Simulation summary

Task: estimate the PW6B95-D3(BJ)//ωB97X-D3(BJ) result for gaseous PtOCl2(CO)2 (remark: the singlet is spin-contaminated, so the true gap may be twice this; a species has a lower, rearranged form; strong spin-orbit coupling is left out).
Answer: energy of the singlet relative to the triplet 8.0 kJ/mol

Q: What does r2SCAN-D4//ωB97X-D3(BJ) give for gaseous Mo(CH3N(CH3)NH)Br3 (remark: the singlet is spin-contaminated, so the true gap may be twice this)?
A: The energy of the singlet relative to the triplet is 39.1 kJ/mol.

Task: estimate the PW6B95-D3(BJ)//ωB97X-D3(BJ) result for gaseous Mo(C2H5)2Cl2 (remark: the singlet is spin-contaminated, so the true gap may be twice this).
Answer: energy of the singlet relative to the triplet 33.9 kJ/mol

Task: estimate the PW6B95-D3(BJ)//ωB97X-D3(BJ) result for gaseous Rh(C2H5)Cl3I (remark: a species has a lower, rearranged form).
Answer: energy of the singlet relative to the triplet 23.0 kJ/mol

Task: estimate the PW6B95-D3(BJ)//ωB97X-D3(BJ) result for gaseous Re(CH3)Cl4 (remark: the singlet is spin-contaminated, so the true gap may be twice this; strong spin-orbit coupling is left out).
Answer: energy of the singlet relative to the triplet 28.7 kJ/mol

Task: estimate the PW6B95-D3(BJ)//ωB97X-D3(BJ) result for gaseous Mo(CH3)Br3 (remark: the singlet is spin-contaminated, so the true gap may be twice this).
Answer: energy of the singlet relative to the triplet 34.6 kJ/mol

Q: What does PBE0-D3(BJ)//ωB97X-D3(BJ) give for gaseous Ni(OOH)Cp (remark: the singlet is spin-contaminated, so the true gap may be twice this)?
A: The energy of the singlet relative to the triplet is 29.8 kJ/mol.

Task: estimate the ωB97M-V//ωB97X-D3(BJ) result for gaseous Mo(C2H5)I3 (remark: the singlet is spin-contaminated, so the true gap may be twice this).
Answer: energy of the singlet relative to the triplet 33.5 kJ/mol

Task: estimate the r2SCAN-D4//ωB97X-D3(BJ) result for gaseous Ni((CH3)3CNH)(acac) (acac: acetylacetonate) (remark: the singlet is spin-contaminated, so the true gap may be twice this).
Answer: energy of the singlet relative to the triplet 22.5 kJ/mol

Q: What does ωB97M-V//ωB97X-D3(BJ) give for gaseous Ru(NH2NH)Cl3?
A: The energy of the singlet relative to the triplet is 3.4 kJ/mol and the energy of the quintet relative to the triplet is 33.6 kJ/mol.

Task: estimate the PBE0-D3(BJ)//ωB97X-D3(BJ) result for gaseous Mo(CH3CH(CH3)O)Br3 (remark: the singlet is spin-contaminated, so the true gap may be twice this).
Answer: energy of the singlet relative to the triplet 33.6 kJ/mol